DFT results

SevenNet-l3i5 (machine-learned potential) predicts that LiCo₃C (space group Pm3̄m, #221) has a lowest zone-centre optic mode frequency (negative when imaginary) of 37.58 cm^-1.

rVV10 predicts that thiourea (CH₄N₂S) (space group Pnma, #62) has a lowest zone-centre optic mode frequency (negative when imaginary) of -34.68 cm^-1.

SevenNet-0 (machine-learned potential) gives Cr₇Sn (space group I4/mmm, #139) (remark: doubtful: it relaxed to a cell whose proportions differ from the given one's by over 8%) a lowest zone-centre optic mode frequency (negative when imaginary) of 92.53 cm^-1.

SevenNet-l3i5 (machine-learned potential) gives RbPtF₆ (space group R3̄m, #166) a lowest zone-centre optic mode frequency (negative when imaginary) of -38.86 cm^-1.

DFT (LDA) gives CO₂ (space group Pbcn, #60) a lowest zone-centre optic mode frequency (negative when imaginary) of 26.06 cm^-1.

SevenNet-0 (machine-learned potential) predicts that UZnGa (space group P6₃/mmc, #194) has a lowest zone-centre optic mode frequency (negative when imaginary) of 50.72 cm^-1.

DFT-HSE06 predicts that TiV4W (space group F-43m) has a lowest zone-centre optic mode frequency (negative when imaginary) of -70.56 cm^-1.

PET-OMAD-S (machine-learned potential) predicts that AgCuHgZrS4 (space group I-4) has a lowest zone-centre optic mode frequency (negative when imaginary) of 37.24 cm^-1.

DFT-r2SCAN gives Ga₂AlSb₂As (space group C222₁, #20) a lowest zone-centre optic mode frequency (negative when imaginary) of 61.15 cm^-1.

rev-vdW-DF2 predicts that InAsS (space group C2/m, #12) has a lowest zone-centre optic mode frequency (negative when imaginary) of 57.98 cm^-1.

DFT-r2SCAN gives LiTiCoSn (space group F4̄3m, #216) a lowest zone-centre optic mode frequency (negative when imaginary) of 206.8 cm^-1.

rVV10 predicts that C₄H₁₀O (space group P1, #1) (pressure: 3 GPa) has a lowest zone-centre optic mode frequency (negative when imaginary) of 82.68 cm^-1.

WC predicts that rock-salt InN (space group Fm-3m) (-2.4% biaxial strain in the (001) plane, other dimensions held) has a lowest zone-centre optic mode frequency (negative when imaginary) of 260.2 cm^-1.

PET-OMat-S (machine-learned potential) gives LaLu3As4 (space group Cmmm) a lowest zone-centre optic mode frequency (negative when imaginary) of 68.21 cm^-1.

DFT-PBEsol gives Cs₄CdAs₂ (space group R3̄m, #166) a lowest zone-centre optic mode frequency (negative when imaginary) of 25.81 cm^-1.

PET-MAD-S 1.6+D3(BJ) (machine-learned potential) gives C₃H₁₂GaN (space group R3m, #160) (pressure: 6 GPa) a lowest zone-centre optic mode frequency (negative when imaginary) of -235.0 cm^-1.

HSEsol predicts that RuCu₂Al₄ (space group Cmmm, #65) has a lowest zone-centre optic mode frequency (negative when imaginary) of 113.5 cm^-1.

DFT-r2SCAN gives PtSbSe (space group P3m1, #156) a lowest zone-centre optic mode frequency (negative when imaginary) of 97.54 cm^-1.

PET-OMAD-S (machine-learned potential) gives Bi₂S₂Te (space group I4/mmm, #139) a lowest zone-centre optic mode frequency (negative when imaginary) of -47.60 cm^-1.

PET-MAD-S 1.6 (machine-learned potential) gives Pb4SnS3Se2 (space group I4/mmm) a lowest zone-centre optic mode frequency (negative when imaginary) of -120.0 cm^-1.

DFT-PBEsol gives Sc₂B₃N₅ (space group I4̄m2, #119) a lowest zone-centre optic mode frequency (negative when imaginary) of -153.9 cm^-1.

DFT-PBEsol gives Mn₃CdGe₂ (space group P6/mmm, #191) a lowest zone-centre optic mode frequency (negative when imaginary) of 34.83 cm^-1.

EAM (force field) gives TaMoCo (space group I4mm, #107) (remark: doubtful: it relaxed to a cell whose proportions differ from the given one's by over 8%) a lowest zone-centre optic mode frequency (negative when imaginary) of 142.9 cm^-1.

DFT-PBEsol predicts that MgIn₂SiO₆ (space group R3̄, #148) has a lowest zone-centre optic mode frequency (negative when imaginary) of 101.7 cm^-1, a mean electronic dielectric constant ε∞ of 4.351, a mean long-wavelength refractive index of 2.086 and a birefringence Δn (ne − no) of -0.056.